calcite-type CMgO<sub>3</sub> by rev-vdW-DF2 -> magnetization M 0.0 Bohr magnetons per atom
Sc3Sb2Te (Immm) by r²SCAN+rVV10 -> magnetization M 0.0 Bohr magnetons per atom
AgCa<sub>6</sub>In<sub>2</sub> (P4<sub>2</sub>/mnm) by r2SCAN -> magnetization M 0.0 Bohr magnetons per atom
AgAs<sub>2</sub>Se<sub>6</sub>TlZn<sub>2</sub> (I222) by r2SCAN -> magnetization M 0.0 Bohr magnetons per atom